DFT results

| Compound | Space group | System | Method | Remark | E_surf [J/m^2] |
|---|---|---|---|---|---|
| cuprite Cu2O | - | (221) face | r2SCAN+U+rVV10 | - | 1.15 |
| orthorhombic Mg2Nb5Ir5Zn3Sb2 | Imm2, orthorhombic | (010) face | r²SCAN | - | 1.82 |
| orthorhombic ordered In0.25Ga0.75Sb | Pmn2_1, orthorhombic | (010) face | r²SCAN | - | 0.44 |
| Sr2Cd(PO4)2 | R3 | (0001) surface | r²SCAN | - | 0.54 |
| monoclinic Sr10As2Se7 | P2_1/c, monoclinic | (12-1) face | r²SCAN | perhaps lowered by a distortion | 0.62 |
| orthorhombic Ca5YGe3 | Pnma, orthorhombic | (010) face | r²SCAN | - | 0.64 |
| orthorhombic TaIrGe | Pnma, orthorhombic | (112) face | r²SCAN | - | 1.78 |
| V5W3Re10Al2 | I4/mmm | (105) surface | r²SCAN | - | 3.75 |
| Ca5Y2O8 | C2/m | (221) surface | r²SCAN | - | 0.82 |
| Ta4Ni2Rh7Pt7 | P4/mmm | (001) surface | r²SCAN | - | 1.96 |
| tetragonal BaNiGaO | P4/nmm, tetragonal | (103) face, spin-unpolarized | r²SCAN | - | 0.90 |
| tetragonal Rh2WO6 | P4_2/mnm, tetragonal | (210) face | r2SCAN+U | may be polar | 1.61 |
| rhombohedral HfVO3 | R-3, rhombohedral | (01-15) face | r²SCAN | - | 1.46 |
| Sc2Re3Os | P63/mmc | (0001) surface | r²SCAN | - | 2.68 |
| orthorhombic ScAlTiO5 | Pnma, orthorhombic | (100) face | r²SCAN | - | 1.14 |
| monoclinic CoNiSi2 | P2_1/m, monoclinic | (011) face, spin-unpolarized | r²SCAN | - | 1.91 |
| orthorhombic K2(NO2)(NO3) | Pmn2_1, orthorhombic | (101) face | r²SCAN | - | 0.21 |
| Al8F25 | P-42m | (201) surface | r²SCAN | may be polar | 0.89 |
| Ca6PtGa2 | P-62m | (11-20) surface | r²SCAN | - | 0.57 |
| orthorhombic Cs8Na4La4H8OF14 | Pmm2, orthorhombic | (011) face | r²SCAN | - | 0.27 |
| NiAs-type MgSe | - | (10-12) face | r2SCAN+rVV10 | - | 0.77 |
| trigonal K3Si2C12 | P-3m1, trigonal | (0001) face | r²SCAN | perhaps lowered by a distortion | 0.21 |
| orthorhombic ordered CdTe0.75Se0.25 | Pmn2_1, orthorhombic | (100) face | r²SCAN | - | 0.25 |
| triclinic MoIn31Sn16SbTe15 | P1, triclinic | (001) face | r2SCAN+rVV10 | - | 0.59 |